Within HSE06, Na2Mn2USe6 [C2/m] is found to have a theoretical band gap of 0.00 eV. Within HSE06, LuSc2N3 [P-3m1] is found to have a theoretical band gap of 0.84 eV.